First-principles data

Formula & System & Method & Remark & Result \\
\hline
amorphous indium gallium zinc oxide with an atomic ratio of In:Ga:Zn = 10:1:1 & random O atom, defect-free & r2SCAN with a full core hole & such values missed their lab check; a learned potential made the glass & center of gravity of the O K-edge absorption between 528 and 548 eV, averaged over the 6 sites with 3 In and 1 Zn nearest neighbors (1 eV broadening, calibrated against the experimental ZnO peak) 538.29 eV; site-averaged O K-edge XANES centroid for O coordinated by 4 In (19 sites, range 528–548 eV, broadening 1 eV, aligned to the experimental ZnO peak) 538.22 eV \\
amorphous indium gallium zinc oxide with an atomic ratio of In:Ga:Zn = 4:2:3 & O atom (of those within 4 Å) whose 1s level changes most at an O vacancy (charge 0) & LAK with a full core hole on r2SCAN geometries & such values missed their lab check; a learned potential made the glass; some sites may ionize in a larger cell; some sites include a lasting rearrangement of the glass & center of gravity of the O K-edge absorption between 528 and 548 eV, averaged over the 4 sites with 3 In and 1 Zn nearest neighbors (1 eV broadening, calibrated against the experimental ZnO peak) 538.19 eV; site-averaged O K-edge XANES centroid for O coordinated by 1 In + 1 Ga + 1 Zn (4 sites, range 528–548 eV, broadening 1 eV, aligned to the experimental ZnO peak) 538.76 eV; O K-edge XANES onset energy shift with respect to the same atom in the defect-free host, 23-site average -0.28 eV; O K-edge XANES onset shift vs. the same atom without the defect (min of 23 sites) -1.00 eV; highest value over 23 sites of the oxygen K-edge X-ray absorption onset shift, referenced to the same atom without the defect 0.17 eV; 1σ spread in the O K-edge onset shift across 23 sites 0.26 eV \\
amorphous In-Ga-Zn oxide (In:Ga:Zn = 1:3:2) & random O atom, defect-free & LAK with a full core hole on r2SCAN geometries & such values missed their lab check; a learned potential made the glass & center of gravity of the O K-edge absorption between 528 and 548 eV, averaged over the 4 sites with 1 Ga and 2 Zn nearest neighbors (1 eV broadening, calibrated against the experimental ZnO peak) 538.59 eV; center of gravity of the O K-edge absorption between 528 and 548 eV, averaged over the 3 sites with 1 Ga and 3 Zn nearest neighbors (1 eV broadening, calibrated against the experimental ZnO peak) 538.95 eV; center of gravity of the O K-edge absorption between 528 and 548 eV, averaged over the 4 sites with 2 In and 1 Ga nearest neighbors (1 eV broadening, calibrated against the experimental ZnO peak) 538.39 eV; center of gravity of the O K-edge absorption between 528 and 548 eV, averaged over the 7 sites with 1 In and 2 Ga nearest neighbors (1 eV broadening, calibrated against the experimental ZnO peak) 538.66 eV; site-averaged O K-edge XANES centroid for O coordinated by 1 In + 1 Ga + 1 Zn (5 sites, range 528–548 eV, broadening 1 eV, aligned to the experimental ZnO peak) 538.60 eV; center of gravity of the O K-edge absorption between 528 and 548 eV, averaged over the 3 sites with 1 In and 3 Zn nearest neighbors (1 eV broadening, calibrated against the experimental ZnO peak) 538.44 eV \\
amorphous InGaZnO4 & O atom (of those within 4 Å) whose 1s level changes most at an O vacancy (charge +2) & r2SCAN with half a core hole & such values missed their lab check; a learned potential made the glass; some sites include a lasting rearrangement of the glass & center of gravity of the O K-edge absorption between 528 and 548 eV, averaged over the 7 sites with 1 In and 2 Ga nearest neighbors (1 eV broadening, calibrated against the experimental ZnO peak) 538.91 eV; site-averaged O K-edge XANES centroid for O coordinated by 1 In + 1 Ga + 1 Zn (8 sites, range 528–548 eV, broadening 1 eV, aligned to the experimental ZnO peak) 538.79 eV; site-averaged O K-edge XANES centroid for O coordinated by 1 In + 1 Ga + 2 Zn (11 sites, range 528–548 eV, broadening 1 eV, aligned to the experimental ZnO peak) 538.64 eV; O K-edge XANES onset energy shift with respect to the same atom in the defect-free host, 71-site average -0.10 eV; O K-edge XANES onset shift vs. the same atom without the defect (min of 71 sites) -1.15 eV \\